Computed values

We ran r2SCAN+rVV10 on hydroxylated α-quartz SiO₂(0001) (9.7 geminal silanols/nm²) after adsorption of 5.6 HCl/nm² (1.44 nm² cell) (remark: from a provisional projection) and found that its mean Cl-H ICOHP for added Cl bonded to 1 H is -7.12 eV and its ⟨ICOBI⟩(Cl–H), added Cl, CN_H = 1 is 0.79.